First-principles data

r2SCAN+rVV10 gives Tl2CdSiSe4 in I-42m, no. 121 a density of 6.74 g/cm³, an energy above competing phases of -9 meV/atom and a cohesive energy of 3.31 eV/atom.
r2SCAN+rVV10 predicts that MoO3·2H2O in P21, no. 4 has a density of 3.19 g/cm³, an energy above competing phases of 12 meV/atom and a cohesive energy of 4.42 eV/atom. When H2MoO4(H2O) (P21/c) is measured, the density is 3.1 g/cm³ (298 K).
r2SCAN+D4 gives Sb2OSeS in C2/m, no. 12 a density of 5.34 g/cm³ and an energy above competing phases of 3 meV/atom.
r²SCAN gives CsCd4As3 in P-43m a density of 5.05 g/cm³, an energy above competing phases of 205 meV/atom, a cohesive energy of 1.86 eV/atom and a states at Fermi level of 0.09 per eV per atom.
r²SCAN predicts that Ca2NiSe in Cmcm, no. 63 has a density of 3.65 g/cm³, an energy above competing phases of 85 meV/atom, a cohesive energy of 3.97 eV/atom and a states at Fermi level of 0.24 per eV per atom.
r2SCAN+rVV10 predicts that Ta4MoTe2 in I4/mmm, no. 139 has a density of 12.38 g/cm³, an energy above competing phases of 62 meV/atom, a cohesive energy of 6.55 eV/atom and a states at Fermi level of 0.45 per eV per atom.
r²SCAN predicts that CaPb2O3 in I4/mmm, no. 139 has a density of 8.07 g/cm³, an energy above competing phases of 136 meV/atom and a cohesive energy of 4.48 eV/atom.
r2SCAN+rVV10 predicts that KCu8Se8 in I4/mmm, no. 139 has a density of 5.90 g/cm³, a cohesive energy of 3.54 eV/atom and a states at Fermi level of 0.64 per eV per atom.
r²SCAN predicts that RhIrS3 in P2/c, no. 13 has a density of 8.23 g/cm³, an energy above competing phases of -3 meV/atom and a cohesive energy of 4.85 eV/atom.
r2SCAN+rVV10 predicts that AgHgTeBr in Pbam, no. 55 has a density of 7.05 g/cm³, an energy above competing phases of 25 meV/atom and a cohesive energy of 2.29 eV/atom.
r²SCAN predicts that AgGa2 in Fm-3m has a density of 7.08 g/cm³, an energy above competing phases of 81 meV/atom, a cohesive energy of 2.77 eV/atom and a states at Fermi level of 0.31 per eV per atom.
r2SCAN+rVV10 predicts that CuCd2I5 in Cmcm has a density of 5.51 g/cm³, an energy above competing phases of 38 meV/atom and a cohesive energy of 2.30 eV/atom.
r2SCAN+rVV10 gives Na2CaTeBr2 in I4/mmm, no. 139 a density of 3.62 g/cm³, an energy above competing phases of 38 meV/atom and a cohesive energy of 3.46 eV/atom.
rev-vdW-DF2 predicts that lutetium oxysulfide in P-3m1, no. 164 has a density of 8.92 g/cm³ and an energy above competing phases of -92 meV/atom. In the lab, it shows a density of 9.02 g/cm³ (hexagonal).
r²SCAN predicts that YNbGe in P4/nmm, no. 129 has a density of 6.63 g/cm³, a cohesive energy of 5.57 eV/atom and a states at Fermi level of 0.324 per eV per atom.
r²SCAN predicts that ordered LiMg0.5Zn0.5 in F-43m, no. 216 has a density of 2.50 g/cm³, an energy above competing phases of 15 meV/atom, a cohesive energy of 1.70 eV/atom and a states at Fermi level of 0.35 per eV per atom.